Simulation summary

We ran r²SCAN on neutral Cdᵢ in ordered Cd₀.₈Zn₀.₂S₀.₈Te₀.₂ in Imm2, No. 44 (30-atom cell, μi = μi(pure element)) and found that its formation enthalpy is 2.60 eV.
When CdZn₂STe₂ in Imm2, No. 44 is calculated with PBEsol, the average electron effective mass is 0.09 m_e.
When a neutral B-on-Fe antisite (14-fold site) in Fe12B5Si in Immm (36-atom cell) is calculated with r2SCAN+rVV10 (remark: doubtful: the cells may differ in a second way, such as a distortion that only some of them made, so their differences needn't come from the stated change), the average DOS within approximately ±0.4 eV of the Fermi level is 0.520 states/eV per atom, the spin polarization ratio near the Fermi energy is -32.21 %, the net spin magnetisation per cell is 52.48 μ_B and the largest on-site spin moment is 2.706 μ_B.
When neutral Va_Mo in MoCr₄ in I4/m, No. 87 (supercell size: 25 atoms) is calculated with BEEF-vdW (remark: doubtful: the average over energy may be far from the value at the Fermi level itself, and can even change the other way), the average DOS within approximately ±0.4 eV of the Fermi level is 0.857 states/eV per atom.
We ran HSE06 on Ga_In in MgAgCuIn in F4̄3m, No. 216 (1 in every 8 substituted) (remark: doubtful: it includes the strain energy of another functional's geometry) and found that its ΔE_sub is 0.02 eV.
When neutral Srᵢ in Sr₂Pd₄Sn₃As in P4̄m2, No. 115 (30-atom cell, μi = μi(pure element)) is calculated with r²SCAN (remark: doubtful: a label or description may not fit the structure that was computed), the formation enthalpy is 2.33 eV.
We ran HISS+SOC on neutral Va_Ge (site 2 of 2) in La₈Ge₅Sb in I4̄, No. 82 (supercell size: 28 atoms) and found that its average DOS within approximately ±0.4 eV of the Fermi level is 0.653 states/eV per atom.
When the (112̄0) surface of Sc₂SnN in P6₃/mmc, No. 194 (8.2 Å thick) is calculated with r2SCAN+SOC, the electron work function is 3.23 eV.
We ran HSE06 on Na_Mg in K₂MgC₂O₆ in R3̄m, No. 166 (1 in every 4 substituted) and found that its ΔE_sub is 4.25 eV.
We ran r²SCAN on ZrMoSi in Pnma, No. 62 and found that its unit-cell edge length a is 6.986 Å, its unit cell dimension b is 3.523 Å, its cell parameter along the c axis is 8.219 Å, its crystal density is 7.068 g/cc, its mean nearest-neighbour distance is 2.599 Å and its minimum atomic pair distance r_min is 2.523 Å.
When BaAu₆Ge in R3̄m, No. 166 is calculated with WC (remark: doubtful: it includes the strain energy of another functional's geometry), the enthalpy of formation is -0.17 eV/atom.
When Sn_Ga (site 1 of 2) in Ga₄Al₃P₇ in Imm2, No. 44 (1 in every 8 substituted) is calculated with PBEsol, the ΔE_sub is 1.62 eV.